| compound | symmetry | case | theory | result |
|---|---|---|---|---|
| Ge3 Ni4 Si1 | Pm, no. 6 | biaxially strained by -2.4% in the (100) plane | PBEsol | density of states within about 0.2 eV of the Fermi level 0.279 states/eV per atom; energy relative to the unstrained cell 7.728 meV/atom; mean in-plane stress, positive in tension -4.187 GPa |
| Ga4 N1 | P-43m, no. 215 | - | rev-vdW-DF2 | density of states within about 0.2 eV of the Fermi level 0.466 states/eV per atom |